DFT results

| crystal | system | method | remark | E_vac − E_VBM [eV] |
|---|---|---|---|---|
| InTe | sheet, +1% uniaxial strain in its plane, at right angles to a shortest lattice vector | DFT-PBE | - | 5.40 |
| CrCl3 | nanosheet, +1% equibiaxial in-plane strain | DFT-HSE06 | - | 8.43 |
| HfTe2I2 | sheet | r2SCAN+SOC | - | 5.34 |
| As4P3Br3 | nanosheet | revTPSS | doubtful | 5.47 |
| Bi2S3 | sheet, +2% biaxial strain in its plane | SCAN | - | 6.18 |
| WSeTe | nanosheet | DFT-HSE06 | doubtful | 4.95 |
| GaSe | nanosheet | DFT-PBE | - | 5.60 |
| MoSTe | nanosheet, +1% uniaxial strain along the shortest lattice vector | DFT-PBE | doubtful | 5.80 |
| RuNiCl6 | nanosheet, -1% equibiaxial in-plane strain | DFT-PBEsol | - | 6.24 |
| Bi2Te3 | sheet, +2.25% biaxial strain in its plane | DFT-r2SCAN | - | 5.76 |
| CaMg2I6 | nanosheet | DFT-HSE06 | - | 7.00 |
| MgI2 | sheet | DFT (LDA) | - | 6.47 |
| SnBiSbTe4 | nanosheet, uniaxially strained in-plane by +3%, normal to a shortest lattice vector | HSE06@PBE | - | 5.30 |
| V2Se3Te | sheet | DFT-PBE | doubtful | 5.08 |
| CrOCl | nanosheet | DFT-PBE | - | 5.58 |
| MoO3 | nanosheet | rSCAN | - | 8.93 |